PBEsol predicts that LiCu [Pm-3m] has a DOS near E_F (about ±0.2 eV) of 0.307 states/eV per atom and an average Fermi velocity of 8.047 10⁵ m/s.